Formula & Symmetry & Theory & Result \\
\hline
Hg3Lu & P63/mmc, No. 194 & r²SCAN+rVV10 & solar absorptance of a flat surface 25 %; −ε′/ε″ (633 nm) 1.30; reflectivity at 633 nm 77 % \\
Na2Nb2Si3O12 & P213 & r2SCAN & atomic volume 13.7 Å³ per atom \\
GaZn2SbN4 & I-4, No. 82 & r2SCAN & theoretical density 6.29 g/cm3; E_hull (compound itself excluded from the hull) 33 meV/atom; cohesive energy of the solid 3.58 eV/atom \\
Li2HgO2 & I4/mmm & DD-r²SCANH with spin-orbit coupling & calculated electronic band gap 5.18 eV \\